First-principles data

HfAlYTaOx glass (Hf:Al:Y:Ta = 33:30:24:13) by r²SCAN+rVV10 (remark: a learned potential made the glass) -> high-frequency dielectric constant 3.85, static dielectric constant (electronic + ionic) 16.2
SiAlCaOx glass (Si:Al:Ca = 49:34:17) by r²SCAN+rVV10 (remark: a learned potential made the glass) -> high-frequency dielectric constant 2.49, static dielectric constant (electronic + ionic) 6.40
titanium strontium oxide glass (Sr/(Ti+Sr) = 0.12) by r²SCAN+rVV10 (remark: a learned potential made the glass) -> high-frequency dielectric constant 5.25, static dielectric constant (electronic + ionic) 29.3
SnZnInGaOx glass (Sn:Zn:In:Ga = 51:18:17:14) by r²SCAN+rVV10 (remark: a learned potential made the glass) -> high-frequency dielectric constant 4.26, static dielectric constant (electronic + ionic) 14.9
SiLaMgOx glass (Si:La:Mg = 52:25:23) by r²SCAN+rVV10 (remark: a learned potential made the glass) -> high-frequency dielectric constant 2.92, static dielectric constant (electronic + ionic) 10.4
SiMgSrOx glass (Si:Mg:Sr = 53:31:16) by r²SCAN+rVV10 (remark: a learned potential made the glass) -> high-frequency dielectric constant 2.54, static dielectric constant (electronic + ionic) 7.22
aluminum yttrium oxide glass (Al0.5Y0.5O1.5) by r²SCAN+rVV10 (remark: a learned potential made the glass) -> high-frequency dielectric constant 3.37, static dielectric constant (electronic + ionic) 14.0
SiTiCaBOx glass (Si:Ti:Ca:B = 56:21:13:10) by r²SCAN+rVV10 (remark: a learned potential made the glass) -> high-frequency dielectric constant 2.68, static dielectric constant (electronic + ionic) 6.95
silicon calcium oxide glass (Ca/(Si+Ca) = 0.19) by r²SCAN+rVV10 (remark: a learned potential made the glass; the cells have voids) -> high-frequency dielectric constant 2.36, static dielectric constant (electronic + ionic) 5.45
AlTeOx glass (Al:Te = 42:58) by r²SCAN+rVV10 (remark: a learned potential made the glass) -> high-frequency dielectric constant 3.73, static dielectric constant (electronic + ionic) 12.7
amorphous Al80Mg14Sr6 oxide by r²SCAN+rVV10 (remark: a learned potential made the glass) -> high-frequency dielectric constant 2.80, static dielectric constant (electronic + ionic) 9.87
HfNbYLaOx glass (Hf:Nb:Y:La = 58:20:12:10) by r²SCAN+rVV10 (remark: a learned potential made the glass) -> high-frequency dielectric constant 4.42, static dielectric constant (electronic + ionic) 21.9
Hf-Y-O-N glass (cation ratio Hf:Y = 67:33, N/(N+O) = 0.22) by r²SCAN+rVV10 (remark: a learned potential made the glass) -> high-frequency dielectric constant 4.82, static dielectric constant (electronic + ionic) 21.1
SiMgBOx glass (Si:Mg:B = 63:24:13) by r²SCAN+rVV10 (remark: a learned potential made the glass) -> high-frequency dielectric constant 2.28, static dielectric constant (electronic + ionic) 4.89
Zr-Al-O-N glass (cation ratio Zr:Al = 61:39, N/(N+O) = 0.44) by r²SCAN+rVV10 (remark: a learned potential made the glass) -> high-frequency dielectric constant 5.29, static dielectric constant (electronic + ionic) 20.7
AlHfZrYOx glass (Al:Hf:Zr:Y = 72:12:9:7) by r²SCAN+rVV10 (remark: a learned potential made the glass) -> high-frequency dielectric constant 3.34, static dielectric constant (electronic + ionic) 11.9
In-Zn-O glass (cation ratio In:Zn = 75:25) by r²SCAN+rVV10 (remark: a learned potential made the glass) -> high-frequency dielectric constant 4.54, static dielectric constant (electronic + ionic) 15.8
AlMgOx glass (Al:Mg = 51:49) by r²SCAN+rVV10 (remark: a learned potential made the glass) -> high-frequency dielectric constant 2.80, static dielectric constant (electronic + ionic) 9.43
amorphous Hf57Sr43 oxide by r²SCAN+rVV10 (remark: a learned potential made the glass) -> high-frequency dielectric constant 3.68, static dielectric constant (electronic + ionic) 15.3
amorphous Al60La24Ca16 oxide by r²SCAN+rVV10 (remark: a learned potential made the glass) -> high-frequency dielectric constant 3.16, static dielectric constant (electronic + ionic) 13.0
Si-Ca-O-N glass (cation ratio Si:Ca = 68:32, N/(N+O) = 0.54) by r²SCAN+rVV10 (remark: a learned potential made the glass) -> high-frequency dielectric constant 3.38, static dielectric constant (electronic + ionic) 9.88
SiBLiOx glass (Si:B:Li = 41:34:25) by r²SCAN+rVV10 (remark: a learned potential made the glass) -> high-frequency dielectric constant 2.25, static dielectric constant (electronic + ionic) 4.84
Ge–As–Sb–S glass (21 at.% Ge, 14 at.% As, 27 at.% Sb and 38 at.% S) by r²SCAN+rVV10 (remark: a learned potential made the glass) -> high-frequency dielectric constant 11.6, static dielectric constant (electronic + ionic) 19.2
ZnSnGaOx glass (Zn:Sn:Ga = 56:24:20) by r²SCAN+rVV10 (remark: a learned potential made the glass) -> high-frequency dielectric constant 4.07, static dielectric constant (electronic + ionic) 13.5
amorphous As32Ge32Se36 by r²SCAN+rVV10 (remark: a learned potential made the glass) -> high-frequency dielectric constant 11.3, static dielectric constant (electronic + ionic) 15.3
silicon phosphorus oxide glass (P/(Si+P) = 0.08) by r²SCAN+rVV10 (remark: a learned potential made the glass) -> high-frequency dielectric constant 2.13, static dielectric constant (electronic + ionic) 3.85
InZnSiOx glass (In:Zn:Si = 62:25:13) by r²SCAN+rVV10 (remark: a learned potential made the glass) -> high-frequency dielectric constant 4.04, static dielectric constant (electronic + ionic) 14.2
ZnGaOx glass (Zn:Ga = 51:49) by r²SCAN+rVV10 (remark: a learned potential made the glass) -> high-frequency dielectric constant 3.79, static dielectric constant (electronic + ionic) 13.0
Ge–Si–Se glass (28 at.% Ge, 23 at.% Si and 49 at.% Se) by r²SCAN+rVV10 (remark: a learned potential made the glass) -> high-frequency dielectric constant 8.22, static dielectric constant (electronic + ionic) 13.2
amorphous Sn68Zn32 oxide by r²SCAN+rVV10 (remark: a learned potential made the glass) -> high-frequency dielectric constant 4.27, static dielectric constant (electronic + ionic) 13.8
amorphous Al59Sr29Hf12 oxide by r²SCAN+rVV10 (remark: a learned potential made the glass) -> high-frequency dielectric constant 3.01, static dielectric constant (electronic + ionic) 10.4
HfLaAlOx glass (Hf:La:Al = 59:24:17) by r²SCAN+rVV10 (remark: a learned potential made the glass) -> high-frequency dielectric constant 4.03, static dielectric constant (electronic + ionic) 20.4